Calculations on a Te substitutional on As in InAs (charge +1, no free-carrier scattering, 1e20 defects/cm³) with r2SCAN + T-matrix and Boltzmann transport (remark: this method missed its lab check on dopants that give free carriers; the defect's scattering is probably a little low; the host's gap nearly or wholly closes in this functional) yield a defect contribution to the mean phonon scattering rate at 0.5 THz of 0.031 ns⁻¹, a defect contribution to the mean phonon scattering rate at 1 THz of 1.9 ns⁻¹, a defect contribution to the mean phonon scattering rate at 1.5 THz of 24 ns⁻¹ and a defect contribution to the mean phonon scattering rate at 2 THz of 9.5 ns⁻¹.
Calculations on an Ag interstitial in cubic Y2O3 (Ia-3) with HSE (remark: a lower state may be missing; the guest may have taken a host atom's site; the carriers may be the host's own; a further charge may be stable; this method missed its lab check) yield a lowest value of q among the stable charge states of -1 e.
With PBE0-D3(BJ) on r2SCAN+rVV10 geometries, we obtain for the reaction Si-CH3 + H2O → Si-OH + CH4 of one molecule with one Si-CH3 bond in hydrogenated amorphous silicon carbonitride (SiCN:H) with 39% H (modelled as Si36N22C28H54) (at one 1.87 Å bond picked as typical, with the attacked Si bonded to 1 H and 3 C, and the leaving C to 3 H and 1 Si at angles of 105°, 113° and 114° to the bond) (remark: the glass is a bond-switching model) a computed band gap at Γ of the host cell before the molecule is added of 5.46 eV, a computed Γ-point band gap of the supercell in the pre-reaction complex of 5.50 eV, a computed HOMO–LUMO gap of the transition-state cell at Γ of 5.40 eV and a computed product-state energy gap of the cell at the Gamma point of 5.49 eV.
Calculations on the reaction MoF6 → MoF4* + F* + F* (in which further bonds part too) on clean TiC(100) surface (1.21 nm² cell) with r2SCAN+rVV10 (remark: other bonds change too; the saddle covers only part of the step; the saddle may be that of another motion) yield a q_Bader of the reacting Ti atom at the transition state of 1.90 e, a q_Bader of the reacting Mo atom at the transition state of 2.32 e and a q_Bader of the reacting F atom at the transition state of -0.72 e.